First-principles data

Cu$_\text{Mn}$ in Ir$_{3}$Mn [P$\bar{6}$m2, hexagonal] (site fraction 1/9) was studied in GGA-PBEsol, where its DOS within ~0.4 eV of E$_{F}$ equals 1.003 states/eV per atom. Ba3CaRu2O8Cl [C2/m] (close pair) was studied in HSE, where its DOS within ~0.4 eV of E$_{F}$ equals 0.345 states/eV per atom. Within BEEF-vdW, a neutral Pt-on-Te antisite (site 2 of 2) in Pt2Se3Te [P3m1] (36-atom cell) (remark: doubtful: the average over energy may be far from the value at the Fermi level itself, and can even change the other way) is found to have a DOS within ~0.4 eV of E$_{F}$ of 0.273 states/eV per atom. Within PBEsol+D3, Ba2SrAlO [P4/mmm] is found to have a DOS within ~0.4 eV of E$_{F}$ of 0.660 states/eV per atom. IrRh6Zn [P4/mmm] was studied in DFT-LDA, where its DOS within ~0.4 eV of E$_{F}$ equals 1.091 states/eV per atom. Neutral Va$_\text{Te}$ (next to 1 V and 2 Zr) in a sheet of Te$_{4}$VZr (36-atom supercell) was studied in r²SCAN, where its DOS within ~0.4 eV of E$_{F}$ equals 0.452 states/eV per atom, its spin polarization near the Fermi level equals 55.88 % and its maximum spin magnetic moment on a single atom equals 2.051 Bohr magnetons. Within HSE, Ga substituting for In in Hf5In2 [P-1] (1 in 8) is found to have a DOS within ~0.4 eV of E$_{F}$ of 0.689 states/eV per atom. Within GGA-PBEsol, Y$_\text{Mo}$ in D019 Ir$_{3}$Mo (site fraction 1/6) is found to have a DOS within ~0.4 eV of E$_{F}$ of 0.546 states/eV per atom. Mo$_{2}$S$_{8}$TaV [Imm2, orthorhombic] was studied in HSE06+D3(BJ), where its DOS within ~0.4 eV of E$_{F}$ equals 0.062 states/eV per atom, its spin polarization near the Fermi level equals -68.14 % and its maximum spin magnetic moment on a single atom equals 1.440 Bohr magnetons. face-centered cubic Ir was studied in HSE, where its DOS within ~0.4 eV of E$_{F}$ equals 0.658 states/eV per atom. Pt$_\text{Pd}$ in GeNi$_{3}$PdSi [P3m1, trigonal] (site fraction 1/6) was studied in N12, where its DOS within ~0.4 eV of E$_{F}$ equals 0.496 states/eV per atom. Within r²SCAN+SOC, Ag$_\text{Cu}$ (next to 10 Cu and 2 Rh) in Cu$_{8}$Rh [I4/mmm, tetragonal] (site fraction 1/24) is found to have a DOS within ~0.4 eV of E$_{F}$ of 0.444 states/eV per atom. Within r²SCAN, neutral Va$_\text{Ni}$ in Ca$_{3}$Ni$_{2}$Sb$_{4}$Zn$_{2}$ [P$\bar{3}$m1, trigonal] (33-atom supercell) is found to have a DOS within ~0.4 eV of E$_{F}$ of 0.476 states/eV per atom, a spin polarization near the Fermi level of -21.28 %, a net spin magnetisation per cell of 1.723 Bohr magnetons and a maximum spin magnetic moment on a single atom of 0.286 Bohr magnetons. Within HISS, Bi$_\text{Cd}$ (site 1 of 2) in Cd$_{4}$Se$_{5}$Sn [C2/m, monoclinic] (site fraction 1/12) is found to have a DOS within ~0.4 eV of E$_{F}$ of 0.083 states/eV per atom. Al$_{3}$Ga$_{8}$ [C2/m, monoclinic] was studied in TM, where its DOS within ~0.4 eV of E$_{F}$ equals 0.376 states/eV per atom. Ta$_\text{W}$ in D019 Ir$_{3}$W (doped with 16.7% tantalum) was studied in GGA-PBEsol, where its DOS within ~0.4 eV of E$_{F}$ equals 0.517 states/eV per atom.